First-principles data

crystal, symmetry, system, functional, remark, result
Rh5Ge, C2/m, under an applied pressure of 6 GPa, DFT-r2SCAN, -, mean density of states in a window of roughly ±0.2 eV centred on EF 1.077 states/eV per atom
Sn2Pb2SeS3, Cmmm, uniaxial strain ε = +1% along [001], DFT-r2SCAN, -, V/N 26.4 Å^3/atom
Ga2Co2Ir2FeHf, P-4m2, -, DFT-PBEsol, -, heat of formation -0.45 eV/atom
GdCdAsO, P4/nmm, -, DFT-PBEsol, -, heat of formation -1.77 eV/atom
Sn3V2Hf, Cmcm, -, DFT-PBE, -, a-axis length 3.331 Å; b-axis lattice constant 10.65 Å; c-axis lattice parameter 13.66 Å
SnCa2Sr4GeS8, C2/m, -, DFT-HSE06, -, theoretical band gap Eg 2.49 eV
SnNi5Mg, P4/mmm, using the MgPd5Sn cell parameters, BLYP, -, net magnetization 0.18 μB per atom
Ni3Pt5Co2, C2/m, "(001)-plane biaxial strain: +1.6%, cell clamped out of plane", DFT-PBEsol, -, net magnetization 0.79 μB per atom
Pd2MgCaSi2, P-3m1, -, DFT-r2SCAN, -, mean density of states in a window of roughly ±0.2 eV centred on EF 0.390 states/eV per atom
Cd3Be2SSe4, I-4m2, +1.5% biaxial strain parallel to (001), DFT-r2SCAN, -, effective mass of electrons 0.16 m_e
Au2SrGeS2Se2, P2_12_12, "P21212 chemical order, 46% hetero-pairs", DFT-HSE06, "doubtful: the cells may differ in a second way, such as a distortion that only some of them made, so their differences needn't come from the stated change", ΔE vs. C2 order -21.47 meV/atom
C9H7N3OSe, P-1, -, DFT (LDA), doubtful, effective mass of electrons 6.04 m_e